When a 2D slab of BaSeS (Cmcm) (2-layer) is calculated with HSEsol, the ionization potential is 5.13 eV. When a (1 1 0)-oriented CsKPdH₂ surface (I4mm) (thickness t = 9.0 Å) is calculated with LDA, the ionization potential is 3.21 eV. When the (010) surface of CaAg2GeF8 (Cmmm) (11.4 Å film) is calculated with HSE, the ionization potential is 7.59 eV. We ran r²SCAN on a (0 1 0)-oriented ordered InCl₀.₆I₀.₄ surface (C2/m) (thickness t = 4.8 Å) and found that its ionization potential is 5.47 eV. We ran HSE on a (112̄0)-oriented Bi₂Sb₂Te₃ surface (R3̄m) (thickness t = 8.7 Å) and found that its ionization potential is 4.51 eV. We ran r2SCAN+rVV10 on a (0 0 1)-oriented Ca₃InN₃ surface (Cmcm) (thickness t = 10.0 Å) and found that its ionization potential is 3.69 eV. We ran r²SCAN on the (110) surface of BaSn2Te3 (Pmc21) (12.3 Å film) and found that its ionization potential is 4.89 eV. When a 2D slab of AsNbO₄ (P1̄) (2-layer) is calculated with rVV10, the ionization potential is 6.32 eV. We ran GGA-PBEsol on a neutral Br vacancy (next to 3 Ge) in a sheet of PbGe₂Br₆ (27-atom supercell) and found that its ionization potential is 4.67 eV. When the (11-20) surface of AgF2H (R-3m) (9.2 Å film) is calculated with revTPSS, the ionization potential is 5.66 eV. We ran GGA-PBEsol on a (112̄0)-oriented SnGe₃Se₃Te surface (R3m) (thickness t = 8.1 Å) and found that its ionization potential is 4.75 eV. We ran HISS+SOC on a thin film exposing the (010) face of Li₂PbO₃ (≈14 Å thick, Pb → Sn substitution at the outermost Pb sites) and found that its ionization potential is 7.50 eV.